## chromium boride Cr₅B (I4/mmm)
r2SCAN results
mass density: 6.22 g cm⁻³
signed distance to the hull of all other phases (positive above): 284 meV per atom
E_coh per atom: 3.80 eV per atom
density of states at the Fermi energy: 0.20 per eV per atom